Computed values

At the HSE06 ΔSCF on r2SCAN+rVV10 geometries level, a C atom (in C5H13O2Si; bonded to 3 H and O; one of 2 alike) of the adsorbed product of the step O-H* + Si(nPr)(OMe)3 → O-Si(nPr)(OMe)2* + MeOH on hydroxylated monoclinic HfO2(-111), with 2.3 terminal OH and 2.3 bridging OH per nm² (coverage 0.76 per nm²) (remark: not checked against measurements; the product may have lower forms) shows a core-level C 1s binding-energy shift (relative to C bonded to 3 H and O in gaseous Si(nPr)(OMe)3) of -0.98 eV.

At the HSE06 hybrid DFT level, the Fe(i)-Zn(Si) complex in diamond cubic silicon (space group Fd-3m, cubic) (charge -1, spin 3/2, about C3v symmetry, nucleus: Fe with 1 Zn at 2.46 Å and 9 Si at 2.46 to 2.81 Å, part of the defect and with the most spin) shows a net spin on the atom (in its Voronoi cell) of 2.818 electrons, a net s spin on the atom (in its PAW sphere) of 0.018 electrons, a net p spin on the atom (in its PAW sphere) of 0.018 electrons and a net d spin on the atom (in its PAW sphere) of 2.744 electrons.

At the rev-vdW-DF2 with HSE06 band edges level, the Si(Se) defect in 2H-molybdenum diselenide (Δμ_i = 0 for all elements, relative to the elemental phases) (remark: not checked against measurements) shows a formation energy with Fermi level in mid gap of 2.57 eV and a most stable charge with Fermi level in mid gap of -1 e.

At the r2SCAN with half a core hole level, an O atom (neighbours Ga at 1.88 Å (which has 4 O), Zn at 2.00 Å (4 O), Zn at 2.01 Å (4 O), Zn at 2.18 Å (4 O)) in amorphous In-Ga-Zn oxide (In:Ga:Zn = 5:1:6) (defect-free, quenched sample 1, 1 eV broadening, energy scale calibrated to ZnO's measured peak) (remark: such values missed their lab check; a learned potential made the glass) shows an onset of the O K-edge absorption (where the cross-section reaches 0.25 Mb) of 532.55 eV, a centroid of the O K-edge absorption (over 528 to 548 eV) of 538.80 eV, a peak energy of the O K-edge absorption (1st of 3 peaks) of 534.9 eV, a peak energy of the O K-edge absorption (2nd of 3 peaks) of 537.6 eV and a peak energy of the O K-edge absorption (3rd of 3 peaks) of 546.4 eV.

At the harmonic transition-state theory on r2SCAN+rVV10//rev-vdW-DF2 level, the reaction between adsorbed Al(CH3CH(CH2)CH3)3Br and adsorbed TiBr3 that yields adsorbed Al(CH3CH(CH2)CH3)2Br and adsorbed Ti(CH3CH(CH2)CH3)Br3 on the Al-terminated (110) surface of Al3Ti (remark: the same calculation in rev-vdW-DF2 missed its lab check on barriers; may include the slab's own magnetism; the program warned about an electronic state) shows a log10 of the forward rate constant in s⁻¹ (200 °C, per site at unit coverages) of 4.2, a log10 of the forward rate constant in s⁻¹ (300 °C, per site at unit coverages) of 5.6 and a log10 of the forward rate constant in s⁻¹ (400 °C, per site at unit coverages) of 6.5.

At the r2SCAN on r2SCAN+rVV10 geometries level, reacted SiH3(NEt2) (split into C4H11NSi (on Al and Ru) and 2 × H (on Ru)) on bare RuAl(110) (coverage 1.00 per nm²) (remark: other products may be lower) shows a work function with the adsorbate of 3.90 eV.

According to TASK, interstitial H near the interface of nitrided SiO2 on 4H-SiC(11-20) (5.5 Å from interface 1 in a-SiO2, bonded to 1 O for q = +1 and to 1 Si for q = -1) (remark: one site in one model; its depth differs with its charge; the same calculation in HSE06 missed its lab check) has an effective correlation energy U (charge 0) of -0.78 eV.

At the DFT-LDA level, polar orthorhombic (Pca21) ZrO2 with N on 6.25% of the anion sites and compensating vacancies on 3.12% of the O sites (stress-free, Zr32O58N4 cell) (remark: not checked against measurements; the polar phase is strongly distorted; a more distorted form of the stress-free polar phase is lower) shows a mean optical permittivity of 5.72.

According to r2SCAN on HSE06 geometries, the As(O) defect in baddeleyite (zirconium dioxide) (q = 0, S = 1/2, 3-fold coordinated O site with a mean Zr–O distance of 2.09 Å, approximate C1 symmetry) (remark: this charge is never the stable one) has a net spin on all the As atoms of 0.55 electrons, a net spin on all the O atoms of 0.33 electrons and a net spin on all the Zr atoms of 0.12 electrons.

At the r2SCAN ΔSCF on r2SCAN+rVV10 geometries level, a surface Y atom (bonded to 5 O, and to Cl of the adsorbate; 1.1 Å below the adsorbate-free surface's top heavy atom) beside reacted MoO2Cl2 (split into ClMoO2 (on O and Y) and Cl (on Y)) on clean (111) facet of bixbyite-structured Y2O3 (surface concentration Γ = 0.52 nm⁻²) (remark: its lab check passed, but had no case like this; its calibration, in a metal, may not carry over; other products may be lower; less sure for a transition metal in a compound) shows a core-level Y 3d5/2 binding energy (from the vacuum level of the adsorbate-free surface, calibrated to one measured line) of 161.51 eV.

According to scalar-relativistic r2SCAN, an isolated neutral F–Co atom pair (interaction energy as a fraction of the bare internuclear repulsion, lowest state identified) (remark: not checked against measurements) has a screening function (0.125 Å apart) of 0.417, a screening function (0.15 Å apart) of 0.361, a screening function (0.2 Å apart) of 0.273, a screening function (0.25 Å apart) of 0.212, a screening function (0.3 Å apart) of 0.170 and a screening function (0.35 Å apart) of 0.138.

According to HSE06 (partly with r2SCAN force constants) + T-matrix and Boltzmann transport, the Mg(i) defect in corundum (aluminum oxide) (+2 charge state, 1 × 10²⁰ defects per cm³, excluding scattering by free carriers, isotropic average) (remark: the same calculation in r2SCAN missed its lab check on dopants that give free carriers; the defect's scattering is probably a little low) has a lattice thermal conductivity at 300 K (free paths limited by boundaries to 20 nm) of 10.6 W/(m K), a lattice thermal conductivity at 300 K (free paths limited by boundaries to 100 nm) of 17.1 W/(m K) and a lattice thermal conductivity at 300 K (free paths limited by boundaries to 1000 nm) of 25.6 W/(m K).

At the HSE06 on r2SCAN+rVV10 geometries level, polar orthorhombic (Pca21) ZrO2 with Ca on 3.12% of the cation sites and Mo on 3.12% of the cation sites (stress-free, one quasi-random Zr30CaMoO64 cell, lowest unconstrained path found for polarization reversal in 32 formula units) (remark: not checked against measurements) shows a switching barrier of 11.8 meV per formula unit.

According to r2SCAN meta-GGA, the Au(In) defect in cubic indium(III) oxide (most stable configuration of each charge state) (remark: not checked against measurements) has a relaxation volume (charge +2, Fermi level at the valence band top) of -1.4 Å³, a relaxation volume (charge +2, Fermi level at the conduction band bottom) of 9.4 Å³, a slope of the formation energy with tensile biaxial strain in the (001) plane (charge +2, Fermi level at the valence band top) of 15 meV/%, a slope of the formation energy with tensile strain under uniaxial stress along [110] (charge +2, Fermi level at the valence band top, minimum over orientations) of -5 meV/% and a slope of the formation energy with tensile strain under uniaxial stress along [110] (charge +2, Fermi level at the valence band top, maximum over orientations) of 16 meV/%.

At the r2SCAN+rVV10 level, one NH3 molecule in amorphous silicon oxycarbide with 9% C and no H (modelled as Si42C10O64) (at one cell's bottleneck, in a ring of 9 Si, 2 C and 7 O atoms, centred 1.71 Å from the nearest atom of the undisturbed glass, closest contact N to Si 1.90 Å, at the transition state) (remark: the glass is a bond-switching model; for the intact gas, which may also react with the glass) shows a Bader charge of the molecule of 0.04 e, a longest bond length in the molecule of 1.026 Å, a largest displacement of an atom of the glass of 0.75 Å and a strain energy of the glass of 1.73 eV.

At the CCSD(T)//ωB97X-D3(BJ) level, H⁻ production by DEA to gas-phase CHF2CHF with C2HF3 as the neutral fragment (parent molecule: 1,2,2-trifluoroethyl radical) (remark: not checked against measurements) shows a thermochemical threshold energy at 0 K of 1.10 eV.

According to rev-vdW-DF2//r2SCAN+rVV10, the reaction [C3H4F3S]* + MoO2Cl2 → Cl* + [C3H4F3S]MoO2Cl at a full inhibitor layer of CF3C2H4SH (bound by CF3C2H4SH + NH2* → C3H4SF3* + NH3; 3.4 per nm²) on amorphous Si3N4 with 4.3 NH2 and 4.3 NH per nm² (1.16 nm² cell) (remark: not checked against measurements; its edge-sharing tetrahedra may be unusually reactive; one patch of a glass that a learned potential made; the slab has a lower form) has a reaction energy (from the separated reactants to the adsorbed products) of -0.57 eV and a reaction energy (from the separated reactants to the separated products) of 0.26 eV.

At the ωB97X-D3(BJ) level, gaseous SbCl2I⁺ (doublet, cation of: dichloroiodoantimony) shows a shortest Sb-Cl distance (center to ligand) of 2.266 Å, a longest Sb-Cl distance (center to ligand) of 2.350 Å, a Sb-I distance of 2.769 Å, a Cl-Sb-Cl angle of 98 degrees, a smallest Cl-Sb-I angle of 71 degrees and a largest Cl-Sb-I angle of 97 degrees.

According to binary-encounter-Bethe (BEB) theory on Hartree-Fock orbitals with an ωB97M-V threshold, gaseous TiH (name: titanium monohydride) (remark: not checked against measurements; Hartree-Fock's electronic state may differ from DFT's) has a peak total electron-impact ionization cross section of 5.54 Å² and an electron energy at the peak of the ionization cross section of 44 eV.

According to RPBE-D3//r2SCAN+rVV10, MoOCl4(ads) on dehydrated amorphous SiO2, 1.4 free OH per 100 Å², strained Si exposed (coverage 0.69 × 10¹⁴ cm⁻², molecular state) (remark: the same calculation in r2SCAN+rVV10 missed its lab check; one small patch, and a learned potential made the glass; the surface is metastable, as it has a lower form; at best metastable, as a reacted form is lower in r2SCAN+rVV10) has an adsorption energy (negative if bound) of -0.64 eV.

According to r2SCAN meta-GGA, a freestanding 1.29 nm (100) film of cubic NiAl (nickel monoaluminide) (space group Pm-3m, cubic) (conduction along [010] at 300 K, decomposed by atomic-sphere projection, ordered array of 6.1 hydrogen adatoms per nm² on the upper face of 9 atomic layers ending in aluminum on both sides) has a share of the ballistic conductance (layer 6 from the top, Ni) of 19.5 %, a share of the ballistic conductance (layer 7 from the top, Al) of 1.9 %, a share of the ballistic conductance (layer 8 from the top, Ni) of 20.6 % and a share of the ballistic conductance (layer 9 from the top, Al) of 3.1 %.

At the r2SCAN + Landauer transport level, the Mg-doped Σ9 (221)[1-10] symmetric tilt grain boundary in fcc Cu (on Cu sites, solute coverage 2.61 atoms/nm²) (remark: this method missed its lab check on pure metals' clean boundaries; may not be converged) shows a specific resistance added to the clean boundary's of -0.016 fΩ m², a specific resistance of 0.234 fΩ m², a mean electron reflection probability of 21.0 % and a Landauer conductance per area of 0.9002 ×10¹⁵ S/m².

At the PBE0-D3(BJ)//ωB97X-D3(BJ) level, cleavage of the SbOF2–F bond in gas-phase SbOF3 (remark: not checked against measurements) shows a bond dissociation energy at 0 K of 3.46 eV.

According to GGA-PBEsol, indium-doped wurtzite GaN (4.17% of cation sites) (zero external stress, single Ga46In2N48 SQS cell, concerted ferroelectric switching via layered hexagonal geometry) (remark: not checked against measurements) has a switching barrier of 462.0 meV per formula unit, an energy of the reversed state relative to the start, with the dopants left in place of 0.0 meV per formula unit and a spontaneous polarization (half the charge switched along c) of 132.5 μC/cm².

According to r2SCAN + harmonic transition-state theory, near-interface V_N, Si3N4 on the polar faces of GaN (0.8 Å into the GaN from interface 2, the N face, (000-1), of GaN against Si3N4, total charge +2, reaction: H in the N vacancy → the vacancy + H on a nearby anion) (remark: one path at one site in one model; only H's modes are counted; no tunnelling; not checked against measurements) has a kinetic isotope effect on the forward rate, hydrogen over deuterium (at 125 °C) of 2.0, a kinetic isotope effect on the forward rate, hydrogen over deuterium (at 400 °C) of 1.6, a kinetic isotope effect on the reverse rate, hydrogen over deuterium (at 125 °C) of 5.6 and a kinetic isotope effect on the reverse rate, hydrogen over deuterium (at 400 °C) of 2.8.

According to RPBE//r2SCAN+rVV10, the etch reaction CdF2(s) + CH4(g) → CdF(CH3)(g) + HF(g) of bulk CdF2 (space group Fm-3m) (remark: only r2SCAN+rVV10 has a lab check's verdict) has an overall reaction energy per atom removed of 1.95 eV.

At the LAK on r2SCAN geometries level, a Zn atom (bonded to 4 O at 1.88 to 2.10 Å) in amorphous In-Ga-Zn-O (In:Ga:Zn = 3:1:2) (pristine, quenched model 6) (remark: such values missed their lab check; a learned potential made the glass) shows a quadrupole coupling C_Q of ⁶⁷Zn of -21.2 MHz.

Experiment gives V (bcc, Im-3m) a vacancy formation energy of 2.1 eV. According to r2SCAN meta-GGA, the Vac(V)^0 defect in cubic V (vanadium) (space group Im-3m, cubic) (remark: not checked against measurements; run without spin, though r2SCAN would give the crystal moments) has a defect formation energy of 2.6 eV.

According to LC-ωPBE-D3(BJ)/SMD//B3LYP-D4, the aqueous cleavage of the Si-O bond of Si(CH2Cl)(OH)2-OSiH3 (a cluster model of a low-k film or a silane's monolayer) by HF with H3O⁺ (3 further explicit waters, etchant at 1 mol/L, its parts already together, a second alternative to the lowest path found, associative path) (remark: this method missed its lab check; the vibrations don't confirm a saddle) has a Gibbs energy barrier at 25 °C (largest rise from the reactants or any minimum reached first) of 81.2 kJ/mol.

According to HSE06 ΔSCF on r2SCAN geometries, an O atom (neighbours Ga at 1.86 Å (which has 4 O), Zn at 2.09 Å (3 O), In at 2.12 Å (6 O), Zn at 2.13 Å (4 O); 3.5 Å from the defect) at an O vacancy (charge 0; the missing O was bonded to 3 In and 1 Zn; nearest metals In at 1.8 Å, Zn at 1.8 Å, In at 2.2 Å, In at 2.9 Å and Zn at 3.7 Å) in amorphous In-Ga-Zn oxide (In:Ga:Zn = 1:1:2) (remark: not checked against measurements; a learned potential made the glass) has a core-level O 1s binding-energy shift (relative to its element's mean in the defect-free film) of 0.08 eV.

At the GGA-PBEsol level, Hf2CoP (space group P21/m) (r2SCAN structure, axes b < a < c) shows a product ρλ of resistivity and mean free path (constant mean free path, from the conductivity's mean over directions) of 14.7 ×10⁻¹⁶ Ω m².

At the rev-vdW-DF2 level, zirconium vacancy in free-standing single-layer 1T-ZrS2 (remark: one charge is never the lowest in HSE06 (negative U); such values missed their lab check) shows a transition level above valence band (+2/+1) of -0.05 eV, a transition level below conduction band (+2/+1) of 1.19 eV, a transition level relative to the vacuum level (+2/+1) of -6.65 eV, a transition level above valence band (+1/0) of -0.10 eV, a transition level below conduction band (+1/0) of 1.23 eV and a transition level relative to the vacuum level (+1/0) of -6.69 eV.